crystal, space group, functional, result
TiTe3, P21/m, r²SCAN+D3(BJ), mean Ti–neighbor distance (8 nearest neighbors) 2.911 Å
ZrTiTa10, C2/m, DFT (PBEsol), mean Ti–neighbor distance (8 nearest neighbors) 2.871 Å; mean Zr–neighbor distance (8 nearest neighbors) 2.881 Å
Ta4ZrTi3Si4, C2/m, r2SCAN meta-GGA, mean Ti–neighbor distance (8 nearest neighbors) 2.624 Å; mean Zr–neighbor distance (8 nearest neighbors) 2.655 Å